Computed values

| Compound | Theory | Remark | Result |
|---|---|---|---|
| F on O's site in amorphous In-Ga-Zn oxide (In:Ga:Zn = 1:3:2) | HSE06 (relaxed in HSE06) | a learned potential made the glass; not checked against measurements | standard deviation over sites of the reaction energy of filling the O vacancy (from ½F2, charge 0 when empty and +1 when filled, Fermi level at the conduction band minimum) 0.30 eV; standard deviation over sites of the reaction energy of filling the O vacancy (from ½F2, charge +2 when empty and +1 when filled, Fermi level at the conduction band minimum) 0.68 eV |
| N on O's site in amorphous In-Ga-Zn oxide (In:Ga:Zn = 4:1:1) | DD-PBE0 | a learned potential made the glass; not checked against measurements, and a related check on crystals missed; only 7 of 14 sites gave a value; the sites that gave a value needn't be typical | standard deviation over sites of the reaction energy of filling the O vacancy (from ½N2, charge 0 when empty and -1 when filled, Fermi level at the conduction band minimum) 0.45 eV |
| a-InGaZnO (In:Ga:Zn = 4:2:3) with one O atom replaced by N | HSE06 (relaxed in HSE06) | a learned potential made the glass; not checked against measurements, and a related check on crystals missed | standard deviation over sites of the reaction energy of filling the O vacancy (from ½N2, charge 0 when empty and -1 when filled, Fermi level at the conduction band minimum) 0.68 eV |
| N occupying the oxygen site in a-InGaZnO4 cooled from the melt at 3 K/ps | HSE06 (relaxed in HSE06) | a learned potential made the glass; not checked against measurements, and a related check on crystals missed | standard deviation over sites of the reaction energy of filling the O vacancy (from ½N2, charge 0 when empty and -1 when filled, Fermi level at the conduction band minimum) 0.51 eV; standard deviation over sites of the reaction energy of filling the O vacancy (from ½N2, charge +2 when empty and -1 when filled, Fermi level at the conduction band minimum) 1.09 eV |